DFT results

C14H12N2O4 in P-1, +1.6% biaxial strain in the (001) plane, other dimensions held; r²SCAN+rVV10 (remark: doubtful); electron band mass: 3.39 m₀
Ga2AlPSe3 in Cm, on the lattice of Ga2AlAsSe3; SCAN+rVV10; electron band mass: 0.14 m₀
Bi3SbS3Te3 in Pm; rev-vdW-DF2; electron band mass: 0.22 m₀
HfSSe in C2/m; r²SCAN+D3(BJ); electron band mass: 0.56 m₀
CsRb3Gd4Te8 in R-3m; HSE12; electron band mass: 0.46 m₀
C6H2B2Cl2Se4 in P-1; rVV10; electron band mass: 1.13 m₀
Rb2TaNbO6 in Imm2; r²SCAN+rVV10; electron band mass: 0.58 m₀
CdAlBr5 in Immm; DFT (r2SCAN); electron band mass: 0.17 m₀